At the DFT (PBEsol) level, niobium monophosphide [P-6m2] shows a DOS within ~0.2 eV of EF of 0.252 states/eV per atom and an average Fermi velocity of 3.199 10⁵ m/s.